{"formula": "GaMoF6", "sg": "R-3", "xc": "r²SCAN+U", "formation energy [eV per atom]": -2.86}
{"formula": "MoAs", "sg": "P-6m2", "xc": "r2SCAN", "formation energy [eV per atom]": -0.27}